wurtzite AlN [P63mc] (-0.75% uniaxial strain along [11-20]) was studied in DFT-PBEsol, where its static permittivity equals 8.6. Measurements on unstrained AlN (wurtzite, P63mc) find a static permittivity of 8.5 (approximate).